Task: estimate the r²SCAN result for Ti5Zr3Fe3Li4Na9O27 (P1).
Answer: net magnetization per magnetic atom after relaxation of the spin directions 1.67 Bohr magnetons

Q: What does r²SCAN give for WTaCaC (Amm2)?
A: The formation energy is -0.23 eV/atom.

Task: estimate the r²SCAN result for ZrGaSi2 (Pmmn).
Answer: formation energy -0.44 eV/atom

Q: What does r²SCAN give for MoZn3O6 (P31m)?
A: The shear modulus G is 16 GPa and the tensile modulus is 43 GPa.

Task: estimate the PET-MAD, harmonic, on a structure that the potential relaxed and DFT didn't result for Mo3As5 (C2/m).
Answer: frequency of the softest zone-centre optic mode with a machine-learning interatomic potential (negative when imaginary) 70 cm^-1, MLIP highest zone-center phonon frequency without the non-analytical correction 284 cm^-1, lowest phonon frequency at cell-doubling wavevectors from a machine-learning potential (negative if imaginary) 41 cm^-1, largest imaginary phonon frequency from a machine-learning potential (given as negative, 0 if none) 0 cm^-1, highest phonon wavenumber calculated with a machine-learning force field 285 cm^-1 and MLIP-predicted mean phonon wavenumber 181 cm^-1

Task: estimate the r²SCAN result for the (112) facet of powellite (MoCaO4).
Answer: γ_surf 0.63 J/m^2

Task: estimate the r²SCAN result for Zr2Y2O7 (Amm2).
Answer: magnetic moment per atom 0.00 μB/atom

Task: estimate the r2SCAN+U result for Ti2GeO5 (P21/c).
Answer: average volume per atom 11.9 A^3/atom